First-principles data

According to DFT-PBEsol, In2Al3PAs4 (space group I-4m2, #119) (at 4 GPa) (remark: without LO-TO splitting) has a top optical phonon of 422 cm-1.